Simulation summary

With sX-LDA, we obtain for Hf2SiGe [P4/mmm] (remark: doubtful: it includes the strain energy of another functional's geometry) an excess enthalpy over a mechanical mixture of Fm-3m HfSi and Fm-3m HfGe of 3.219 meV atom⁻¹.